Calculated properties

At the r²SCAN+rVV10 level, Ba6TeSe4 (Cmcm) shows a formation energy of -2.08 eV atom⁻¹.
According to r²SCAN+rVV10, RbAgSe3 (C2/c) has a me* at 3° from [101] of 0.21 m₀, an electron m* (∥ b) of 0.33 m₀ and a me* at 8° from [10−1] of 0.76 m₀.